Calculated properties

According to r²SCAN, ZrTiW (Imma, #74) has a mean Bader charge (Zr) of 1.09 e, a mean Bader charge (Ti) of 0.69 e and a mean Bader charge (W) of -1.78 e.